4H-SiC (space group P63mc, hexagonal), vacancy on the Si sublattice neighboring substitutional Cl on the C site, 4H polytype, charge +2, spin 3/2, on the hexagonal site of Si and the quasi-cubic site of C, about Cs symmetry, nucleus: Si with 4 C at 1.85 to 1.90 Å, 1.85 Å from the atom with the most spin, mean of 2 alike | DD-PBE0 on HSE06 geometries (remark: a state with opposed spins is lower; the ground state is unsure) | Voronoi atomic spin population ρ 0.012 electrons
monoclinic HfO2 (space group P21/c, monoclinic), substitutional P on the O site, charge +2, spin 1/2, on the O site with 3 Hf at a mean 2.08 Å, about C1 symmetry, nucleus: Hf with 6 O at 2.03 to 2.27 Å and 1 P at 2.82 Å, 2.82 Å from the atom with the most spin | DD-PBE0 on HSE06 geometries (remark: this charge is never the stable one) | Voronoi atomic spin population ρ 0.081 electrons
diamond cubic Si (space group Fd-3m, cubic), substitutional Fe, charge -1, spin 5/2, about Td symmetry, nucleus: Si with 4 Si at 2.34 to 2.36 Å, 3.86 Å from the atom with the most spin, mean of 12 alike | DD-PBE0 on HSE06 geometries | Voronoi atomic spin population ρ 0.032 electrons
alpha-quartz SiO2, substitutional Sc on the Si site, charge 0, spin 1/2, about C1 symmetry, nucleus: Sc with 4 O at 1.89 to 2.11 Å, part of the defect, 2.11 Å from the atom with the most spin | r2SCAN on HSE06 geometries (remark: HSE06, which gave the structure, may spread the hole too far) | Voronoi atomic spin population ρ -0.022 electrons
HfSiO4 (space group I41/amd, tetragonal), vacancy on the O sublattice neighboring a vacancy on the O sublattice, charge -3, spin 1/2, about C1 symmetry, nucleus: Si with 4 O at 1.59 to 1.64 Å, 3.21 Å from the atom with the most spin | DD-PBE0 on HSE06 geometries | Voronoi atomic spin population ρ 0.006 electrons
hexagonal La2O3, substitutional N on the O site, charge 0, spin 1/2, on the O site with 6 La at a mean 2.73 Å, about D3d symmetry, nucleus: La with 6 O at 2.35 to 2.73 Å and 1 N at 2.76 Å, 2.76 Å from the atom with the most spin, mean of 6 alike | PBEsol on HSE06 geometries | Voronoi atomic spin population ρ 0.007 electrons
tetragonal rutile SnO2, vacancy on the Sn sublattice, charge -3, spin 1/2, about C1 symmetry, nucleus: Sn with 6 O at 2.06 to 2.07 Å, 3.56 Å from the atom with the most spin | r2SCAN on HSE06 geometries | Voronoi atomic spin population ρ -0.001 electrons
Si2N2O (space group Cmc21), vacancy of O next to a vacancy of O, charge -1, spin 1/2, about Cs symmetry, nucleus: Si with 3 N at 1.76 to 1.80 Å and 1 Si at 2.44 Å, 2.85 Å from the atom with the most spin, mean of 2 alike | PBEsol on HSE06 geometries | Voronoi atomic spin population ρ 0.147 electrons
InGaZnO4 (space group P2/m, monoclinic), substitutional Pt on the Ga site, Ga and Zn ordered in rows, charge +2, spin 1/2, about C1 symmetry, nucleus: In with 6 O at 2.13 to 2.25 Å, 3.68 Å from the atom with the most spin | DD-PBE0 on HSE06 geometries | Voronoi atomic spin population ρ 0.000 electrons
zinc-blende InP (space group F-43m), interstitial P, charge 0, spin 1/2, about Cs symmetry, nucleus: P with 1 P at 2.13 Å and 3 In at 2.52 to 2.62 Å, 2.13 Å from the atom with the most spin | DFT-HSE06 | Voronoi atomic spin population ρ 0.195 electrons | atomic s spin population ρs (PAW sphere) 0.002 electrons | p-projected spin magnetization within the atom's PAW sphere 0.098 electrons | d-orbital spin population in the atom's PAW sphere 0.003 electrons
diamond-cubic Ge (space group Fd-3m, cubic), vacancy, at the measured lattice, charge -1, spin 1/2, about Cs symmetry, nucleus: Ge with 3 Ge at 2.49 Å, with the most spin | PBEsol on HSE06 geometries (remark: probably depends on the cell's size; sensitive to the k-mesh) | Voronoi atomic spin population ρ 0.171 electrons
zinc-blende GaAs (space group F-43m, cubic), vacancy on the Ga sublattice, charge -1, spin 1, about C3v symmetry, nucleus: As with 3 Ga at 2.44 to 2.46 Å, with the most spin, mean of 3 alike | r2SCAN on HSE06 geometries (remark: probably depends on the cell's size) | Voronoi atomic spin population ρ 0.325 electrons
β-Si3N4 (space group P63/m), Mn on Si's site, charge -1, spin 2, about Cs symmetry, nucleus: Mn with 4 N at 1.85 to 1.93 Å, part of the defect and with the most spin | DFT-HSE06 | Voronoi atomic spin population ρ 3.656 electrons | atomic s spin population ρs (PAW sphere) 0.020 electrons | p-projected spin magnetization within the atom's PAW sphere 0.062 electrons | d-orbital spin population in the atom's PAW sphere 3.507 electrons
HfZrO4 (space group Pc), F on O's site, polar orthorhombic phase, Hf and Zr in alternate (001) planes, charge 0, spin 1/2, on the O site with 1 Hf and 2 Zr at a mean 2.11 Å, about C1 symmetry, nucleus: Hf with 7 O at 2.06 to 2.23 Å, 3.38 Å from the atom with the most spin | DD-PBE0 on HSE06 geometries | Voronoi atomic spin population ρ 0.019 electrons
zinc-blende SiGe, vacancy on the Si sublattice neighboring substitutional P on the Ge site, an ordered alloy, charge -2, spin 1/2, about Cs symmetry, nucleus: Si with 4 Ge at 2.40 to 2.42 Å, 6.32 Å from the atom with the most spin, mean of 2 alike | r2SCAN on HSE06 geometries | Voronoi atomic spin population ρ 0.019 electrons
monoclinic ZrO2, H at an interstitial site neighboring F at an interstitial site, charge -1, spin 1/2, about C1 symmetry, nucleus: F with 3 Zr at 2.11 to 2.48 Å and 2 O at 2.26 to 2.27 Å, part of the defect, 3.43 Å from the atom with the most spin | DFT-HSE06 (remark: this charge is never the stable one) | Voronoi atomic spin population ρ 0.004 electrons | p-projected spin magnetization within the atom's PAW sphere 0.001 electrons